Formula & Symmetry & Case & Functional & Remark & Result \\
\hline
Co$_3$PtPd$_2$ intermetallic & - & (100)-oriented slab, thickness t ≈ 11 Å (ordered-cell indices), Cu substitution at the outermost Pd sites & DFT-PBEsol & - & net spin moment 1.02 μB per atom \\
copper zinc fluoride CuZnF$_5$ & C2/c, monoclinic & neutral Vac$_{\mathrm{F}}$ center (site 1 of 3), supercell size: 28 atoms & DFT-r2SCAN & not the ground state & average outward breathing displacement of the defect's nearest neighbours -0.027 Å; maximum host-atom displacement Δr$_{max}$ 0.385 Å \\
tungsten molybdenum oxide W$_3$MoO$_8$ & Cm, monoclinic & neutral Vac$_{\mathrm{O}}$ center (site 4 of 8), supercell size: 36 atoms & DFT-HSE06 & - & electronic DOS in a window of about ±0.4 eV centered on the Fermi energy 0.140 states/eV per atom \\
barium yttrium gold oxide Ba$_2$YAuO$_6$ & Fm-3m, cubic & neutral Vac$_{\mathrm{Y}}$ center, supercell size: 40 atoms & DD-RSH-CAM & - & calculated widest gap in the density of states around E$_F$ 2.577 eV; calculated gap between the highest occupied and lowest unoccupied levels 0.172 eV; net magnetic moment of the simulation cell (spin only) 3 μ_B; maximum local spin moment 0.490 μ_B \\